DFT results

r2SCAN gives a Ga-on-Zn substitution in CdSb-type zinc monoantimonide (x_Ga = 12.5%) a theoretical E_gap (HOMO-LUMO) of 0.000 eV.
r2SCAN gives an As-on-S substitution in hexagonal tungsten disulfide (space group P63/mmc, No. 194) (x_As = 25%) a theoretical E_gap (HOMO-LUMO) of 0.000 eV.